At the RPBE on rescaled r2SCAN geometries level, a free-standing 0.79 nm diameter [111] nanowire of TiN in Fm-3m (38 atoms per repeat, as Ti19N19, 300 K, current along the wire) (remark: not checked against measurements; very sensitive to the Fermi level; the k-mesh may miscount a channel) shows a ballistic conductance (Fermi level shifted by -0.2 eV) of 1.83 G₀, a ballistic conductance (Fermi level shifted by -0.1 eV) of 1.36 G₀, a ballistic conductance (Fermi level shifted by +0.1 eV) of 2.12 G₀ and a ballistic conductance (Fermi level shifted by +0.2 eV) of 2.00 G₀.
According to PBEsol + non-self-consistent spin-orbit coupling on rescaled r2SCAN geometries, a free-standing [110] NW (diameter 0.95 nm) of tantalum arsenide in I4_1md (20 atoms per unit cell, composition Ta10As10, T = 300 K, transport along the wire axis) (remark: not checked against measurements; partly reconstructed from the ideal cut) has a ballistic conductance (Fermi level shifted by -0.2 eV) of 1.95 G₀, a ballistic conductance (Fermi level shifted by -0.1 eV) of 1.75 G₀, a ballistic conductance (Fermi level shifted by +0.1 eV) of 1.89 G₀ and a ballistic conductance (Fermi level shifted by +0.2 eV) of 1.97 G₀.
At the PBEsol on rescaled r2SCAN geometries level, a free-standing 0.8 nm diameter [100] nanowire of CuAl2 in I4/mcm (21 atoms per repeat, as Al14Cu7, 300 K, current along the wire) (remark: not checked against measurements) shows a ballistic conductance of 5.00 G₀, a ballistic conductance per cross-sectional area of 0.766 ×10¹⁵ S/m², a ratio to the bulk's ballistic conductance per area of 0.803 and a ratio to the bulk's conductivity (at the same constant relaxation time) of 0.594.
At the RPBE on rescaled r2SCAN geometries level, a free-standing 0.55 nm diameter [110] nanowire of Mo2N in I41/amd (12 atoms per repeat, as Mo8N4, 300 K, current along the wire) (remark: not checked against measurements; partly reconstructed from the ideal cut; functionals differ widely on its moments; its moments gain little, and may vanish with more k-points) shows a ballistic conductance (Fermi level shifted by -0.2 eV) of 0.821 G₀, a ballistic conductance (Fermi level shifted by -0.1 eV) of 1.28 G₀, a ballistic conductance (Fermi level shifted by +0.1 eV) of 1.02 G₀ and a ballistic conductance (Fermi level shifted by +0.2 eV) of 0.789 G₀.
According to PBEsol + non-self-consistent spin-orbit coupling on rescaled r2SCAN geometries, a free-standing [100] NW (diameter 0.46 nm) of silver in Fm-3m (4-atom repeat unit, axial transport at 300 K) (remark: not checked against measurements) has a ballistic conductance (Fermi level shifted by -0.2 eV) of 2.97 G₀, a ballistic conductance (Fermi level shifted by -0.1 eV) of 3.00 G₀, a ballistic conductance (Fermi level shifted by +0.1 eV) of 3.01 G₀ and a ballistic conductance (Fermi level shifted by +0.2 eV) of 3.03 G₀.
At the PBEsol on rescaled r2SCAN geometries level, a free-standing [001] NW (diameter 0.55 nm) of titanium monosilicide in Pnma (8 atoms per unit cell, composition Ti4Si4, T = 300 K, transport along the wire axis) (remark: not checked against measurements; a lower magnetic state may have been missed; the density wasn't fully converged) shows a ballistic conductance of 0.895 G₀, a ballistic conductance per cross-sectional area of 0.296 ×10¹⁵ S/m², a ratio to the bulk's ballistic conductance per area of 1.21, a ratio to the bulk's conductivity (at the same constant relaxation time) of 0.555 and a share of the ballistic conductance in the majority spin channel of 58 %.
At the PBEsol on rescaled r2SCAN geometries level, a free-standing [001] NW (diameter 0.44 nm) of platinum silicide in Pnma (6 atoms per unit cell, composition Pt3Si3, T = 300 K, transport along the wire axis) (remark: not checked against measurements; partly reconstructed from the ideal cut; gapped, so only thermal carriers conduct and the value is very unsure) shows a ballistic conductance of 0.0004 G₀, a ballistic conductance per cross-sectional area of 0.0002 ×10¹⁵ S/m², a ratio to the bulk's ballistic conductance per area of 0.0005 and a ratio to the bulk's conductivity (at the same constant relaxation time) of 0.0001.
At the RPBE on rescaled r2SCAN geometries level, a free-standing [001] NW (diameter 0.47 nm) of rhodium silicide in Pnma (8 atoms per unit cell, composition Rh4Si4, T = 300 K, transport along the wire axis) (remark: not checked against measurements; partly reconstructed from the ideal cut; gapped, so only thermal carriers conduct and the value is very unsure) shows a ballistic conductance of 0.0263 G₀, a ballistic conductance per cross-sectional area of 0.0116 ×10¹⁵ S/m², a ratio to the bulk's ballistic conductance per area of 0.0512 and a ratio to the bulk's conductivity (at the same constant relaxation time) of 0.0265.
According to PBEsol on rescaled r2SCAN geometries, a free-standing [100] NW (diameter 1.3 nm) of scandium trialuminide in Pm-3m (32 atoms per unit cell, composition Al24Sc8, T = 300 K, transport along the wire axis) (remark: not checked against measurements) has a ballistic conductance of 6.00 G₀, a ballistic conductance per cross-sectional area of 0.350 ×10¹⁵ S/m², a ratio to the bulk's ballistic conductance per area of 0.600 and a ratio to the bulk's conductivity (at the same constant relaxation time) of 0.286.
According to PBEsol + non-self-consistent spin-orbit coupling on rescaled r2SCAN geometries, a free-standing 0.63 nm diameter [001] nanowire of WSi2 in I4/mmm (18 atoms per repeat, as W6Si12, 300 K, current along the wire) (remark: not checked against measurements) has a ballistic conductance (Fermi level shifted by -0.2 eV) of 2.71 G₀, a ballistic conductance (Fermi level shifted by -0.1 eV) of 2.66 G₀, a ballistic conductance (Fermi level shifted by +0.1 eV) of 1.80 G₀ and a ballistic conductance (Fermi level shifted by +0.2 eV) of 1.99 G₀.
According to PBEsol on rescaled r2SCAN geometries, a free-standing [100] NW (diameter 0.44 nm) of tungsten in Im-3m (3-atom repeat unit, axial transport at 300 K) (remark: not checked against measurements) has a ballistic conductance of 3.37 G₀, a ballistic conductance per cross-sectional area of 1.74 ×10¹⁵ S/m², a ratio to the bulk's ballistic conductance per area of 1.76, a ratio to the bulk's conductivity (at the same constant relaxation time) of 0.737 and a share of the ballistic conductance in the majority spin channel of 38 %.
At the PBEsol on rescaled r2SCAN geometries level, a free-standing 1.52 nm diameter [110] nanowire of RhAl in Pm-3m (58 atoms per repeat, as Al29Rh29, 300 K, current along the wire) (remark: not checked against measurements; its moments gain little, and may vanish with more k-points; the k-mesh may miscount a channel) shows a ballistic conductance (Fermi level shifted by -0.2 eV) of 7.25 G₀, a ballistic conductance (Fermi level shifted by -0.1 eV) of 9.20 G₀, a ballistic conductance (Fermi level shifted by +0.1 eV) of 8.67 G₀ and a ballistic conductance (Fermi level shifted by +0.2 eV) of 8.45 G₀.
At the PBEsol + non-self-consistent spin-orbit coupling on rescaled r2SCAN geometries level, a free-standing [110] NW (diameter 1.21 nm) of IrAl in Pm-3m (36 atoms per unit cell, composition Al18Ir18, T = 300 K, transport along the wire axis) (remark: not checked against measurements; functionals differ widely on its moments) shows a ballistic conductance of 6.51 G₀, a ballistic conductance per cross-sectional area of 0.443 ×10¹⁵ S/m², a ratio to the bulk's ballistic conductance per area of 1.45 and a ratio to the bulk's conductivity (at the same constant relaxation time) of 0.498.
At the DFT (r2SCAN) level, a free-standing [100] NW (diameter 1.32 nm) of niobium in Im-3m (25-atom repeat unit, axial transport at 300 K) (remark: not checked against measurements; magnetic here, unlike the bulk, perhaps spuriously; functionals differ widely on its moments; the k-mesh may miscount a channel) shows a ballistic conductance of 25.2 G₀, a ballistic conductance per cross-sectional area of 1.42 ×10¹⁵ S/m², a ratio to the bulk's ballistic conductance per area of 0.742, a ratio to the bulk's conductivity (at the same constant relaxation time) of 0.622 and a share of the ballistic conductance in the majority spin channel of 50 %.
At the DFT (r2SCAN) level, a free-standing [111] NW (diameter 0.43 nm) of ruthenium monosilicide in Pm-3m (6 atoms per unit cell, composition Ru3Si3, T = 300 K, transport along the wire axis) (remark: not checked against measurements; magnetic here, unlike the bulk, perhaps spuriously) shows a ballistic conductance (Fermi level shifted by -0.2 eV) of 1.59 G₀, a ballistic conductance (Fermi level shifted by -0.1 eV) of 1.53 G₀, a ballistic conductance (Fermi level shifted by +0.1 eV) of 2.53 G₀ and a ballistic conductance (Fermi level shifted by +0.2 eV) of 3.03 G₀.
According to PBEsol on rescaled r2SCAN geometries, a free-standing 0.45 nm diameter [100] nanowire of Al in Fm-3m (4 atoms per repeat, 300 K, current along the wire) (remark: not checked against measurements; run without spin, though it may be magnetic) has a ballistic conductance of 3.98 G₀, a ballistic conductance per cross-sectional area of 1.91 ×10¹⁵ S/m², a ratio to the bulk's ballistic conductance per area of 1.24 and a ratio to the bulk's conductivity (at the same constant relaxation time) of 0.880.
At the PBEsol on rescaled r2SCAN geometries level, a free-standing 0.44 nm diameter [100] nanowire of IrSi in Pnma (6 atoms per repeat, as Ir3Si3, 300 K, current along the wire) (remark: not checked against measurements; partly reconstructed from the ideal cut; very sensitive to the Fermi level) shows a ballistic conductance of 0.633 G₀, a ballistic conductance per cross-sectional area of 0.322 ×10¹⁵ S/m², a ratio to the bulk's ballistic conductance per area of 1.61, a ratio to the bulk's conductivity (at the same constant relaxation time) of 1.37 and a share of the ballistic conductance in the majority spin channel of 51 %.
At the PBEsol on rescaled r2SCAN geometries level, a free-standing 0.43 nm diameter [100] nanowire of Ru2Si in Pnma (6 atoms per repeat, as Ru4Si2, 300 K, current along the wire) (remark: not checked against measurements) shows a ballistic conductance (Fermi level shifted by -0.2 eV) of 2.98 G₀, a ballistic conductance (Fermi level shifted by -0.1 eV) of 1.67 G₀, a ballistic conductance (Fermi level shifted by +0.1 eV) of 1.52 G₀ and a ballistic conductance (Fermi level shifted by +0.2 eV) of 1.63 G₀.
According to RPBE on rescaled r2SCAN geometries, a free-standing [010] NW (diameter 1 nm) of nickel monosilicide in Pnma (22 atoms per unit cell, composition Ni11Si11, T = 300 K, transport along the wire axis) (remark: not checked against measurements) has a ballistic conductance of 6.17 G₀, a ballistic conductance per cross-sectional area of 0.591 ×10¹⁵ S/m², a ratio to the bulk's ballistic conductance per area of 1.05 and a ratio to the bulk's conductivity (at the same constant relaxation time) of 0.544.
According to DFT (r2SCAN), a free-standing [111] NW (diameter 0.47 nm) of gold in Fm-3m (7-atom repeat unit, axial transport at 300 K) (remark: not checked against measurements; very sensitive to the Fermi level) has a ballistic conductance of 1.95 G₀, a ballistic conductance per cross-sectional area of 0.878 ×10¹⁵ S/m², a ratio to the bulk's ballistic conductance per area of 1.04 and a ratio to the bulk's conductivity (at the same constant relaxation time) of 0.204.
At the RPBE on rescaled r2SCAN geometries level, a free-standing [2-1-10] NW (diameter 1.51 nm) of ruthenium in P6_3/mmc (36-atom repeat unit, axial transport at 300 K) (remark: not checked against measurements; functionals differ widely on its moments; its moments gain little, and may vanish with more k-points; the k-mesh may miscount a channel) shows a ballistic conductance of 32.7 G₀, a ballistic conductance per cross-sectional area of 1.38 ×10¹⁵ S/m², a ratio to the bulk's ballistic conductance per area of 0.962 and a ratio to the bulk's conductivity (at the same constant relaxation time) of 0.627.
According to RPBE on rescaled r2SCAN geometries, a free-standing 1.21 nm diameter [2-1-10] nanowire of MoP in P-6m2 (26 atoms per repeat, as Mo13P13, 300 K, current along the wire) (remark: not checked against measurements; functionals differ widely on its moments; the k-mesh may miscount a channel) has a ballistic conductance (Fermi level shifted by -0.2 eV) of 7.07 G₀, a ballistic conductance (Fermi level shifted by -0.1 eV) of 7.37 G₀, a ballistic conductance (Fermi level shifted by +0.1 eV) of 6.67 G₀ and a ballistic conductance (Fermi level shifted by +0.2 eV) of 6.33 G₀.
At the DFT (r2SCAN) level, a free-standing [100] NW (diameter 0.83 nm) of rhodium in Fm-3m (15-atom repeat unit, axial transport at 300 K) (remark: not checked against measurements; magnetic here, unlike the bulk, perhaps spuriously; functionals differ widely on its moments; a lower magnetic state may have been missed) shows a ballistic conductance of 7.07 G₀, a ballistic conductance per cross-sectional area of 1.01 ×10¹⁵ S/m², a ratio to the bulk's ballistic conductance per area of 0.424, a ratio to the bulk's conductivity (at the same constant relaxation time) of 0.273 and a share of the ballistic conductance in the majority spin channel of 44 %.
According to DFT (r2SCAN), a free-standing [111] NW (diameter 0.86 nm) of molybdenum in Im-3m (10-atom repeat unit, axial transport at 300 K) (remark: not checked against measurements; magnetic here, unlike the bulk, perhaps spuriously; functionals differ widely on its moments; another spin state competes; the k-mesh may miscount a channel) has a ballistic conductance (Fermi level shifted by -0.2 eV) of 9.01 G₀, a ballistic conductance (Fermi level shifted by -0.1 eV) of 9.33 G₀, a ballistic conductance (Fermi level shifted by +0.1 eV) of 11.5 G₀ and a ballistic conductance (Fermi level shifted by +0.2 eV) of 13.0 G₀.
According to DFT (r2SCAN), a free-standing [001] NW (diameter 0.55 nm) of titanium disilicide in Cmcm (6 atoms per unit cell, composition Ti2Si4, T = 300 K, transport along the wire axis) (remark: not checked against measurements; magnetic here, unlike the bulk, perhaps spuriously) has a ballistic conductance (Fermi level shifted by -0.2 eV) of 2.67 G₀, a ballistic conductance (Fermi level shifted by -0.1 eV) of 2.50 G₀, a ballistic conductance (Fermi level shifted by +0.1 eV) of 1.73 G₀ and a ballistic conductance (Fermi level shifted by +0.2 eV) of 1.50 G₀.
At the PBEsol + non-self-consistent spin-orbit coupling on rescaled r2SCAN geometries level, a free-standing [100] NW (diameter 0.49 nm) of tantalum phosphide in I4_1md (4 atoms per unit cell, composition Ta2P2, T = 300 K, transport along the wire axis) (remark: not checked against measurements) shows a ballistic conductance (Fermi level shifted by -0.2 eV) of 2.06 G₀, a ballistic conductance (Fermi level shifted by -0.1 eV) of 2.29 G₀, a ballistic conductance (Fermi level shifted by +0.1 eV) of 0.966 G₀ and a ballistic conductance (Fermi level shifted by +0.2 eV) of 1.01 G₀.
According to DFT (r2SCAN), a free-standing [111] NW (diameter 0.57 nm) of iridium in Fm-3m (12-atom repeat unit, axial transport at 300 K) (remark: not checked against measurements; magnetic here, unlike the bulk, perhaps spuriously; functionals differ widely on its moments) has a ballistic conductance of 2.13 G₀, a ballistic conductance per cross-sectional area of 0.644 ×10¹⁵ S/m², a ratio to the bulk's ballistic conductance per area of 0.341, a ratio to the bulk's conductivity (at the same constant relaxation time) of 0.105 and a share of the ballistic conductance in the majority spin channel of 48 %.
According to RPBE on rescaled r2SCAN geometries, a free-standing 1.97 nm diameter [110] nanowire of NiSi2 in Fm-3m (89 atoms per repeat, as Ni30Si59, 300 K, current along the wire) (remark: not checked against measurements; the k-mesh may miscount a channel) has a ballistic conductance (Fermi level shifted by -0.2 eV) of 19.2 G₀, a ballistic conductance (Fermi level shifted by -0.1 eV) of 18.9 G₀, a ballistic conductance (Fermi level shifted by +0.1 eV) of 20.2 G₀ and a ballistic conductance (Fermi level shifted by +0.2 eV) of 21.8 G₀.
At the PBEsol on rescaled r2SCAN geometries level, a free-standing [100] NW (diameter 0.8 nm) of molybdenum disilicide in I4/mmm (12 atoms per unit cell, composition Mo4Si8, T = 300 K, transport along the wire axis) (remark: not checked against measurements) shows a ballistic conductance (Fermi level shifted by -0.2 eV) of 4.26 G₀, a ballistic conductance (Fermi level shifted by -0.1 eV) of 3.50 G₀, a ballistic conductance (Fermi level shifted by +0.1 eV) of 3.24 G₀ and a ballistic conductance (Fermi level shifted by +0.2 eV) of 3.91 G₀.
According to RPBE on rescaled PBEsol geometries, a free-standing 0.42 nm diameter [111] nanowire of CoAl in Pm-3m (6 atoms per repeat, as Al3Co3, 300 K, current along the wire) (remark: not checked against measurements) has a ballistic conductance (Fermi level shifted by -0.2 eV) of 2.59 G₀, a ballistic conductance (Fermi level shifted by -0.1 eV) of 3.34 G₀, a ballistic conductance (Fermi level shifted by +0.1 eV) of 3.47 G₀ and a ballistic conductance (Fermi level shifted by +0.2 eV) of 3.10 G₀.
At the RPBE on rescaled r2SCAN geometries level, a free-standing 0.57 nm diameter [010] nanowire of Ni2Si in Pnma (9 atoms per repeat, as Ni6Si3, 300 K, current along the wire) (remark: not checked against measurements) shows a ballistic conductance of 2.29 G₀, a ballistic conductance per cross-sectional area of 0.658 ×10¹⁵ S/m², a ratio to the bulk's ballistic conductance per area of 1.02 and a ratio to the bulk's conductivity (at the same constant relaxation time) of 0.585.
According to PBEsol on rescaled r2SCAN geometries, a free-standing [111] NW (diameter 1.18 nm) of PtAl in P2_13 (64 atoms per unit cell, composition Al32Pt32, T = 300 K, transport along the wire axis) (remark: not checked against measurements; the k-mesh may miscount a channel) has a ballistic conductance of 3.32 G₀, a ballistic conductance per cross-sectional area of 0.235 ×10¹⁵ S/m², a ratio to the bulk's ballistic conductance per area of 1.13 and a ratio to the bulk's conductivity (at the same constant relaxation time) of 0.439.